single Ir adatom on the Al(110) surface | RPBE (remark: the same calculation in r2SCAN+rVV10 missed its lab check on barriers; the adatom is metastable, as it's lower once it enters or rearranges the surface) | surface migration energy by the hopping mechanism, second easiest direction 1.737 eV | energy barrier for the exchange mechanism with a surface atom 0.435 eV